| compound | case | functional | remark | result |
|---|---|---|---|---|
| dissociation of adsorbed SiHCl₃ into adsorbed SiCl₃ and H on Ru(0001) | - | RPBE//rev-vdW-DF2 | it probably has a faster way to split; the saddle is mainly another motion than the bond's breaking; the reactant is unbound in this method, so this means little; the top lies below the separated reactants or products | activation barrier from the adsorbed reactant -0.25 eV |
| decomposition of surface-bound RhCl(PF₃)₂ to surface-bound Rh(PF₃)₂ and Cl on Rh(111) with 12.7 coadsorbed H atoms per nm² | 1.57 nm² cell | optB88-vdW//rev-vdW-DF2 | the same calculation in rev-vdW-DF2 missed its lab check on clean surfaces' barriers | activation barrier from the adsorbed reactant 0.29 eV; energy of the transition state relative to the gas-phase reactant -2.74 eV; energy of the transition state less that on the clean surface, both relative to the gas 0.59 eV |
| the reaction MoO(C2H4)F3* → MoOF3* + C2H4* on Mo(110) | - | optB88-vdW//rev-vdW-DF2 | the same calculation in rev-vdW-DF2 missed its lab check | activation barrier from the adsorbed reactant 0.21 eV |